crystal; case; functional; remark; C 1s core-level shift with respect to C bound to 3 H and one C in gas-phase dimethylaluminum isopropoxide (DMAI) [eV]
OH-terminated amorphous SiO2 (4.1 OH nm⁻²); "C atom (bonded to 3 H and C; one of 2 alike) of intact adsorbed AlMe2(OiPr), adsorption density 0.69 nm⁻²"; HSE06 ΔSCF on r²SCAN+rVV10 geometries; "not checked against measurements; one small patch, and a learned potential made the glass; the surface is metastable, as it has a lower form; at best metastable, as a reacted form is lower"; 0.28